Simulation summary

compound  space group  method  long-wavelength limit of the optical refractive index n∞  ε_inf  RI at 589 nm  birefringence in the long-wavelength limit  double refraction for 589 nm light  optical absorption edge at 1 μm⁻¹ (direct transitions only) [eV]
BaBiCuSe3  P2_1/m  r2SCAN+rVV10 shifted to the HSE06 gap  2.92  8.50  3.32  0.130  0.313  2.15